DFT results

| Formula | Symmetry | Case | Theory | Mean transverse strain [%] |
|---|---|---|---|---|
| rhombohedral ScInN₂ (scandium indium nitride) | R3̄m, rhombohedral | uniaxial strain ∥ [0001]: +1.6% | PBEsol | -0.313 |
| trigonal TiNbAlC (titanium niobium aluminum carbide) | P3̄m1, trigonal | uniaxial strain ∥ [0001]: +1.2% | r2SCAN | -0.240 |
| tetragonal CuS (copper sulfide) | P4₂/mmc, tetragonal | uniaxial strain ∥ [110]: -1.5% | r2SCAN | 0.730 |
| Mo₆SnS₈ Chevrel phase | - | uniaxial strain ∥ [0001]: +1.6% | PBEsol | -0.579 |
| W2SSe3 | P3m1 | +0.75% uniaxial strain along [1-100] | r2SCAN+D3(BJ) | -0.135 |
| SrCuSb | P63/mmc | +1% uniaxial strain along [0001] | r2SCAN | -0.164 |
| tetragonal Pb₂SeS | P4/mmm, tetragonal | uniaxial strain ∥ [001]: +2.4% | PBE | -0.260 |
| hexagonal Rh₅B₄ (rhodium boride) | P6₃/mmc, hexagonal | uniaxial strain ∥ [112̄0]: -1% | r2SCAN | 0.419 |
| rhombohedral Li-Zn-Sn compound Li₃ZnSn | R3m, rhombohedral | uniaxial strain ∥ [0001]: +3.6% | PBE | -0.198 |
| tetragonal Ti₂HgC₂ (titanium mercury carbide) | P4mm, tetragonal | uniaxial strain ∥ [110]: -1.5% | PBE | 0.298 |
| trigonal HfZrN₂ (hafnium zirconium nitride) | P3̄m1, trigonal | uniaxial strain ∥ [112̄0]: +1.5% | r2SCAN | -0.299 |
| TaNiAl2 | I-4m2 | -3% uniaxial strain along [001] | PBE | 1.046 |